Simulation summary

Task: estimate the HSE06 on r2SCAN geometries result for a Ga atom (bonded to 4 O; to 5 O without the defect; 2.49 Å from the defect) at an O vacancy (charge +2; the missing O was bonded to 4 Ga; nearest metals Ga at 2.0 Å, Ga at 2.1 Å, Ga at 2.5 Å, Ga at 2.7 Å and Ga at 3.1 Å) in amorphous-phase Ga2O3 (remark: such values missed their lab check; a learned potential made the glass).
Answer: NQCC C_Q for Ga-71 14.5 MHz

Task: estimate the r2SCAN+rVV10 result for the ligand transfer F* + SiHCl(CH3)2 → H* + SiFCl(CH3)2, which hands H to a top Si atom (originally bonded to 3 O and 1 F) on α-cristobalite SiO2(101), θ(F) = 4.9 nm⁻² (simulation cell with a 1.63 nm² cross-section parallel to the surface) (remark: not checked against measurements).
Answer: adsorption energy E_ads prior to reaction, with negative values for exothermic adsorption -0.38 eV, energy of reaction between the separated reactants and the separated products -0.01 eV, reaction energy before product desorption, relative to the separated reactants -0.44 eV and desorption energy of the gaseous reaction product 0.43 eV

Task: estimate the optB88-vdW//rev-vdW-DF2 result for the reaction Sc(MeCp)3* → Sc(MeCp)2* + (MeCp)* on Al/Sc-terminated Al3Sc(111) precovered with 15.3 Al per nm² (2.03 nm² of surface per periodic cell) (remark: the same calculation in rev-vdW-DF2 missed its lab check on clean surfaces' barriers; the barrier may be too high, as the path starts above the reactants' lowest state; only an estimate, as no saddle converged).
Answer: transition-state level on the energy profile, with the gas-phase reactant as zero -0.41 eV

Task: estimate the r2SCAN ΔSCF on HSE06 geometries result for an O atom (bonded to 2 Si at 1.61 to 1.64 Å with an angle of 149°; 2.4 Å from the defect's centre; 0.4 Å into the amorphous SiO2 from the interface) at interstitial H (charge +1; 0.6 Å into the Si from the interface) in a stack of SiO2-on-silicon system with (110) substrate orientation (remark: atoms' shifts narrowly missed their lab check; one small model of the interface).
Answer: O 1s chemical shift from the average binding energy in the bulk-like region of the amorphous SiO2 in the absence of the defect -0.18 eV

Task: estimate the ωB97X-D3(BJ) result for the transition structure for formation of SiH2(OCH3)2 and BH2OCH3 via gas-phase ligand exchange of SiH(OCH3)3 with BH3 (singlet-state reaction).
Answer: distance between the Si and O atoms of the bond being broken 2.24 Å, Mayer bond order of the breaking Si–O bond 0.30, distance between the B and H atoms of the bond being broken 1.40 Å, Mayer bond order of the breaking B–H bond 0.42, distance between the Si and H atoms of the bond being made 1.58 Å and Mayer bond order of the developing silicon–hydrogen bond 0.54

Q: What does r2SCAN with HSE06 band edges give for a Rh substitutional on Hf (Rh_Hf) in ordered Hf0.5Zr0.5O2 in P-1 (ordered structure, atoms exchanged with the bulk elements) (remark: not checked against measurements)?
A: The formation energy with the Fermi level at midgap is 9.53 eV and the ground-state defect charge for EF − EV = Eg/2 is -1 e.

Task: estimate the r²SCAN result for the recoil ejection of TiO from the surface of O-modified TiN(100) (8.4 O nm⁻² added to the bare surface) (TiO (bridging ligands included) kicked normal to and out of the surface, 1 Ti-N, 3 Ti-O and 1 O-Ti bonds to the surface, Ti lying 0.25 Å below the top atom, 0.71 nm² lateral cell, 0 K) (remark: not checked against measurements).
Answer: frozen-geometry removal energy E_rem of neutral TiO 15.69 eV

Q: What does r2SCAN+rVV10 give for the band of the antisymmetric C-H stretch of CH3 bonded to N (the higher in wavenumber of 2 such; one mode per cell) at the reacting site after the step SiMe3(NMe2) → SiMe3* + NMe2* on bare hexagonal La2O3(0001) (1.2 nm² cell) (remark: such values missed their lab check in r2SCAN+rVV10; the product may have lower forms)?
A: The vibrational frequency in the harmonic approximation is 3020 1/cm, the anharmonic frequency (Morse estimate) is 2887 1/cm and the harmonic wavenumber with deuterium substituted for hydrogen is 2232 1/cm.